Simulation summary

When Al2B2N2AsP in P3m1 (periodic 1/1 multilayer) is calculated with MACE-MPA-0 (machine-learned potential), the bulk modulus is 129 GPa.